Calculated properties

binary-encounter-Bethe (BEB) theory on G0W0 levels//ωB97X-D3(BJ) run on gaseous V(OMe)2, name: dimethoxovanadium (remark: not checked against measurements) finished: electron-impact total ionization cross section (TICS) at 50 eV = 13.2 Å², electron-impact total ionization cross section (TICS) at 70 eV = 14.3 Å², electron-impact total ionization cross section (TICS) at 100 eV = 14.2 Å², electron-impact total ionization cross section (TICS) at 200 eV = 11.8 Å², electron-impact total ionization cross section (TICS) at 500 eV = 7.20 Å², electron-impact total ionization cross section (TICS) at 1000 eV = 4.44 Å²
binary-encounter-Bethe (BEB) theory on Hartree-Fock orbitals with an ωB97M-V threshold run on gaseous Hf(NMe2)3(NSi2H6), name: tris(dimethylamido)(disilylamido)hafnium (remark: not checked against measurements) finished: electron-impact total ionization cross section (TICS) at 50 eV = 34.4 Å², electron-impact total ionization cross section (TICS) at 70 eV = 36.5 Å², electron-impact total ionization cross section (TICS) at 100 eV = 35.5 Å², electron-impact total ionization cross section (TICS) at 200 eV = 28.0 Å², electron-impact total ionization cross section (TICS) at 500 eV = 16.4 Å², electron-impact total ionization cross section (TICS) at 1000 eV = 9.91 Å²
binary-encounter-Bethe (BEB) theory on Hartree-Fock orbitals with an ωB97M-V threshold run on gaseous Co(NO), name: nitrosylcobalt (remark: not checked against measurements; its ionization threshold is unsure; Hartree-Fock's electronic state differs from DFT's, so it's rougher; a ground state's spin is unsure; spin-contaminated; lacks the spin-orbit correction) finished: electron-impact total ionization cross section (TICS) at 50 eV = 6.28 Å², electron-impact total ionization cross section (TICS) at 70 eV = 6.77 Å², electron-impact total ionization cross section (TICS) at 100 eV = 6.84 Å², electron-impact total ionization cross section (TICS) at 200 eV = 5.98 Å², electron-impact total ionization cross section (TICS) at 500 eV = 3.93 Å², electron-impact total ionization cross section (TICS) at 1000 eV = 2.52 Å²
binary-encounter-Bethe (BEB) theory on G0W0 levels//ωB97X-D3(BJ) run on gaseous ZrCl2(NH2), name: amidodichlorozirconium (remark: not checked against measurements) finished: electron-impact total ionization cross section (TICS) at 50 eV = 14.2 Å², electron-impact total ionization cross section (TICS) at 70 eV = 14.7 Å², electron-impact total ionization cross section (TICS) at 100 eV = 14.1 Å², electron-impact total ionization cross section (TICS) at 200 eV = 10.9 Å², electron-impact total ionization cross section (TICS) at 500 eV = 6.29 Å², electron-impact total ionization cross section (TICS) at 1000 eV = 3.78 Å²
binary-encounter-Bethe (BEB) theory on G0W0 levels//ωB97X-D3(BJ) run on gaseous W(CO)2(N2), name: dicarbonyl(dinitrogen)tungsten (remark: not checked against measurements) finished: electron-impact total ionization cross section (TICS) at 50 eV = 16.0 Å², electron-impact total ionization cross section (TICS) at 70 eV = 16.9 Å², electron-impact total ionization cross section (TICS) at 100 eV = 16.7 Å², electron-impact total ionization cross section (TICS) at 200 eV = 13.5 Å², electron-impact total ionization cross section (TICS) at 500 eV = 8.15 Å², electron-impact total ionization cross section (TICS) at 1000 eV = 4.99 Å²
binary-encounter-Bethe (BEB) theory on G0W0 levels//ωB97X-D3(BJ) run on gaseous Ti(NH3), name: amminetitanium (remark: not checked against measurements) finished: electron-impact total ionization cross section (TICS) at 50 eV = 10.2 Å², electron-impact total ionization cross section (TICS) at 70 eV = 9.90 Å², electron-impact total ionization cross section (TICS) at 100 eV = 9.16 Å², electron-impact total ionization cross section (TICS) at 200 eV = 6.96 Å², electron-impact total ionization cross section (TICS) at 500 eV = 4.03 Å², electron-impact total ionization cross section (TICS) at 1000 eV = 2.43 Å²
binary-encounter-Bethe (BEB) theory on G0W0 levels//ωB97X-D3(BJ) run on gaseous Ru(EtCp)Et(CO), name: carbonyl(ethyl)(ethylcyclopentadienyl)ruthenium (remark: not checked against measurements) finished: electron-impact total ionization cross section (TICS) at 50 eV = 32.7 Å², electron-impact total ionization cross section (TICS) at 70 eV = 34.4 Å², electron-impact total ionization cross section (TICS) at 100 eV = 33.4 Å², electron-impact total ionization cross section (TICS) at 200 eV = 26.6 Å², electron-impact total ionization cross section (TICS) at 500 eV = 15.6 Å², electron-impact total ionization cross section (TICS) at 1000 eV = 9.48 Å²
binary-encounter-Bethe (BEB) theory on G0W0 levels//ωB97X-D3(BJ) run on gaseous Hf(NH2)(NMe2), name: amido(dimethylamido)hafnium (remark: not checked against measurements) finished: electron-impact total ionization cross section (TICS) at 50 eV = 17.6 Å², electron-impact total ionization cross section (TICS) at 70 eV = 18.0 Å², electron-impact total ionization cross section (TICS) at 100 eV = 17.1 Å², electron-impact total ionization cross section (TICS) at 200 eV = 13.2 Å², electron-impact total ionization cross section (TICS) at 500 eV = 7.62 Å², electron-impact total ionization cross section (TICS) at 1000 eV = 4.59 Å²